Within DFT-HSE06, a vacancy on the Mg sublattice in monoclinic Mg2 Te3 Zn1 [Cc] (position 4a, x/a = 0, y/b = 0.08, z/c = 0) is found to have a (2−/−) thermodynamic transition level above the valence band edge of 1.02 eV and a (2−/−) thermodynamic transition level below the conduction band edge of 1.90 eV.

Within DFT-HSE06, Al at the Si position paired with the F interstitial in quartz (SiO₂) [P3₂21] (remark: Al_Si–F_i(0) can rearrange into a lower defect; Al_Si–F_i can rearrange into a lower defect) is found to have a total magnetic moment in charge state 0 of 0 μ_B.

Within DFT-r2SCAN, a (010)-oriented low clinoenstatite MgSiO₃ surface (terminated by half a layer of O, with MgO beneath, from the bulk band edges) is found to have an electron affinity of 2.0 eV.

Within r2SCAN with HSE06 band edges, Sn at the As position in monoclinic As2 Hf2 Ir1 Rh1 [Pm] (1b site (0.62, 0.5, 0.38), under growth conditions most favorable to the defect) is found to have a formation energy in the 0 charge state with the Fermi level at the valence band maximum of 0.44 eV and a formation energy in the -1 charge state with the Fermi level at the valence band maximum of 0.45 eV.

monoclinic As1 Br4 Na1 [C2/c] was studied in r2SCAN+rVV10, where its out-of-plane distance between a layer's outermost nuclei equals 5.91 angstrom, its bulk interlayer spacing equals 7.73 angstrom and its closest interlayer contact distance equals 3.84 angstrom.

Within r2SCAN+U, a (101)-oriented triclinic F4 Fe1 Sn1 surface [P1̄] (SnF-terminated, with F beneath, from the bulk band edges) is found to have an E_vac − E_VBM of 4.9 eV.

Within r2SCAN+U, trigonal F6 Fe1 Li1 Mn1 [P321] is found to have a ΔE_hull of 12 meV atom⁻¹ and a mass per unit volume of 3.72 g/cm3.

a (101)-oriented orthorhombic Al1 Cr1 S4 Zn1 surface [Imma] (terminated by half a layer of Al, with Zn beneath) was studied in DFT-r2SCAN, where its occupied surface-state level above the bulk VBM equals 0.29 eV, its depth of empty surface states below the conduction band minimum equals 0.73 eV and its azimuthally averaged tensile surface stress equals -1.3 N/m.

Within r2SCAN with HSE06 band edges, a vacancy on the Ga sublattice in monoclinic Ga2 O9 Y4 [P2₁/c] (4e site (0.09, 0.67, 0.39)) (remark: further charges may be stable) is found to have a ZPL (e⁻ capture at q = -2) of 2.82 eV, a lattice relaxation energy for electron capture by the -2 charge state of 1.30 eV, an avg. phonon energy (e⁻ capture at q = -2) of 54 meV, a Huang–Rhys factor (lower bound) for electron capture in the -2 charge state of 23.9, a classical ΔE_b for nonradiative electron capture at charge -2 of 0.44 eV and a vertical emission energy for radiative electron capture by the -2 state of 1.52 eV.

Hf on Si's site next to Hf on Si's site in β-Si3N4 [P63/m] was studied in DFT-r2SCAN (remark: some electrons of Hf_Si–Hf_Si(-3) may be the host's own), where its (3−/2−) thermodynamic transition level above the valence band edge equals 4.94 eV.

Within DFT-r2SCAN, the (101) surface of Ag2ZnSnS4 [I-42m] (ending in half a plane of Zn over S) is found to have an outward relaxation of surface Zn atoms relative to the slab center of -1.19 angstrom.

Within r2SCAN with HSE06 band edges, a vacancy on the F sublattice in orthorhombic Ba2 C2 F3 O6 Y1 [Pbcn] (4c (0, 0.1, 0.25)) (remark: further charges may be stable) is found to have a number of unpaired electrons in the +1 charge state of 0.00, a number of unpaired electrons in the 0 charge state of 1 and a number of unpaired electrons in the -1 charge state of 0.00.